DFT results

[ωB97M-V//r2SCAN+rVV10] B2H6 adsorbed on amorphous Al2O3 with 7.2 OH per nm², coverage 0.90 per nm², intact (remark: not checked against measurements; one small patch, and a learned potential made the glass; the surface is metastable, as it has a lower form; at best metastable, as a reacted form is lower in r2SCAN+rVV10): energy of adsorption, negative when adsorption is favorable = -0.53 eV